A surface F atom (bonded to 3 Hf; 3.6 Å below the adsorbate-free surface's top heavy atom; one of 2 alike) beside intact adsorbed AlMe3 on fluorinated (-111) surface of monoclinic HfO2 with 18.3 F atoms per nm² (adsorption density 0.76 nm⁻²) was studied in PBEsol ΔSCF on r²SCAN+rVV10 geometries (remark: its lab check passed, but had no case like this; the surface is metastable, as it has a lower form; partly dissociated, with a bond stretched by over 18%; at best metastable, as a reacted form is lower; a bond of the surface opens), where its F 1s BE (vs. E_vac of the adsorbate-free surface, one-point calibration to experiment) equals 692.59 eV.